Simulation summary

crystal & symmetry & theory & largest magnetic moment from the spin density integrated over an atomic sphere [μB] \\
\hline
Ti$_{10}$FeSb$_{5}$ & #97 & r2SCAN & 2.51 \\